First-principles data

compound  system  functional  remark  (+1/0) charge transition level above the VBM of orthorhombic HfO2 [eV]
O vacancy close to the o-HfO2(100)/a-SiO2 heterointerface  2.1 Å into the amorphous SiO2 from interface 2, at a site bonded to 2 Si  TASK  one site in one model; one charge is only metastable; the same calculation in HSE06 missed its lab check  -0.01